Calculated properties

| Compound | Symmetry | System | Method | Remark | Bulk modulus B$_{0}$ [GPa] |
|---|---|---|---|---|---|
| Al$_{4}$As$_{4}$TeZn | R3m, no. 160 | - | PBEsol | - | 67 |
| B$_{3}$GaP$_{2}$Sb$_{2}$ | Amm2, no. 38 | - | PBEsol | - | 103 |
| Ni2AuAl5 | P2 | - | EAM (force field) | - | 101 |
| AlCoCr$_{3}$Se$_{8}$Zn | R3m, no. 160 | - | MACE-MPA-0 (machine-learned potential) | not the ground state | 67 |
| Mg$_{2}$SSe | P3m1, no. 156 | - | PBEsol | - | 53 |
| B$_{2}$Nb$_{3}$Sn$_{2}$Ti | P3m1, no. 156 | - | PET-OMAD-S (machine-learned potential) | - | 135 |
| H4SnNBr3 | R3 | - | MACE-MPA-0 (machine-learned potential) | - | 11 |
| AsBaBiO$_{6}$ | P312, no. 149 | - | r2SCAN | - | 95 |
| Co2Cu7 | P-31m | - | EAM (force field) | - | 132 |
| LuNi$_{3}$Si$_{2}$ | P6/mmm, no. 191 | - | MACE-MPA-0 (machine-learned potential) | - | 161 |
| Ge$_{3}$Si$_{5}$Sn$_{8}$ | Pm, no. 6 | - | PET-OMAD-S (machine-learned potential) | - | 54 |
| H$_{3}$KPt | P6$_{3}$/mmc, no. 194 | - | PBEsol | - | 32 |
| Os$_{2}$Pu | Fd-3m, no. 227 | - | PBEsol | - | 238 |
| CoPt$_{3}$Si$_{4}$Y$_{2}$ | P-4m2, no. 115 | - | r2SCAN | - | 160 |
| Sr3RuO6 | R-3 | - | SevenNet-l3i5 (machine-learned potential) | - | 90 |
| Cu$_{3}$MoTe$_{4}$ | P-43m, no. 215 | - | r2SCAN | - | 30 |
| Ga$_{2}$SeSi | Aem2, no. 39 | - | MACE-MPA-0 (machine-learned potential) | - | 50 |
| CrCu$_{2}$Pd$_{5}$ | I4/mmm, no. 139 | on the lattice of CrNi5Cu2 | PBEsol | - | 568 |
| AsHfTi | P-62m, no. 189 | - | PET-OMAD-S (machine-learned potential) | - | 125 |
| MgRhSc$_{2}$ | P4/mmm, no. 123 | - | PBEsol | - | 69 |
| HgSe$_{5}$Sn$_{4}$ | I4/m, no. 87 | - | PET-OMat-S (machine-learned potential) | - | 45 |
| HfMgPd$_{2}$ | Fm-3m, no. 225 | - | PBEsol | - | 144 |
| AlMgNi$_{2}$ | P6$_{3}$/mmc, no. 194 | - | MACE-MPA-0 (machine-learned potential) | - | 103 |
| Au$_{2}$Mo$_{2}$O$_{7}$ | P-1, no. 2 | - | PBEsol | - | 32 |